crystal, system, theory, remark, force pulling the OH back (at 54.31 fs) [eV/Å]
"hydroxylated MgO(111), with 13.1 bridging OH per nm²", "recoil ejection of OH from the surface, kick along the outward normal to the group OH as a whole, which has 3 O-Mg bonds to the surface and whose O lies 0.96 Å below the highest atom, 0.91 nm² cell at 0 K, one trajectory after a recoil of 6.9 eV", r2SCAN molecular dynamics, the fragment may still share charge with the slab where its flight was stopped, 0.41